formula  system  functional  remark  adsorption energy, negative when adsorption is favourable [eV]
CF2 adsorbate on a dried a-SiO2 slab with strained, exposed Si and 1.4 free OH groups/nm²  coverage 0.69 × 10¹⁴ cm⁻², molecular state  ωB97M-V//r2SCAN+rVV10  the same calculation in r2SCAN+rVV10 missed its lab check; one small patch, and a learned potential made the glass; the surface is metastable, as it has a lower form; at best metastable, as a reacted form is lower in r2SCAN+rVV10  -0.36
PH3 adsorption on fluorinated monoclinic HfO2(001), bridging F coverage 7.6 nm⁻²  coverage 0.95 × 10¹⁴ cm⁻², molecular state  ωB97M-V//r2SCAN+rVV10  not checked against measurements; one of several forms of this termination; the surface is metastable, as it has a lower form  -0.86